Formula	Symmetry	Theory	Remark	Ti4MoNi–Nb4MoNi mixing energy (P4/mmm endmembers as reference) [meV per atom]
intermetallic TiNb3MoNi	I4/mmm	SOGGA	doubtful: the cell and its end members may not have kept one structure	-44.84